Simulation summary

| Compound | Space group | Case | Method | Result |
|---|---|---|---|---|
| In2ZnGeN4 | I-42m | - | DFT (r2SCAN) | ε_inf 7.02; lowest zone-center optical phonon frequency 141 cm-1; maximum phonon frequency ω_max at Γ (with NAC) 715 cm-1; average frequency of the IR-active modes 403 cm-1 |
| potassium cadmium telluride K2Cd2Te3 | C2/c | - | r²SCAN+rVV10 | net spin moment 0.00 μB/atom |
| mercury indium telluride HgIn2Te4 | R3 | temperature: 300 | Boltzmann equation in r²SCAN+rVV10 | average κL at 300 K (BTE, r2SCAN) 0.83 W m⁻¹ K⁻¹; lowest directional κL at 300 K (r2SCAN, phonon BTE) 0.81 W m⁻¹ K⁻¹; max/min LTC anisotropy at 300 K (DFT-r2SCAN + BTE) 1.10; r2SCAN BTE mode-averaged phonon linewidth normalized by frequency at 300 K 2.32 %; relative coherence contribution to the lattice thermal conductivity at 300 K (BTE, r2SCAN) 9.14 % |
| alpha-Li2O | - | temperature: 300 | Boltzmann equation in r²SCAN | orientationally averaged κ_lat at 300 K from r2SCAN 22.4 W m⁻¹ K⁻¹; lowest directional κL at 300 K (r2SCAN, phonon BTE) 22.39 W m⁻¹ K⁻¹; max/min LTC anisotropy at 300 K (DFT-r2SCAN + BTE) 1.00; r2SCAN BTE mode-averaged phonon linewidth normalized by frequency at 300 K 2.00 %; relative coherence contribution to the lattice thermal conductivity at 300 K (BTE, r2SCAN) 3.00 % |
| tantalum vanadium carbide TaV4C5 | I4/m | (3 1 0)-oriented surface | DFT (r2SCAN) | workfunction 4.08 eV |
| Mn3CoPd2 | P-3m1 | - | DFT (r2SCAN) | density ρ 8.61 g/cm³; energy relative to competing phases 95 meV/atom; cohesion energy 4.10 eV atom⁻¹; DOS at the Fermi level 0.20 per eV per atom |
| ScGdNaKS4 | P21/c | - | DFT (r2SCAN) | maximum on-site magnetic moment 6.96 μB; μ0M 0.00 T; energy of the lowest non-ferromagnetic order relative to the ferromagnetic state -1 meV per magnetic atom |
| NiSn intermetallic | P63/mmc | - | DFT (r2SCAN) | calculated bandgap energy 0.00 eV |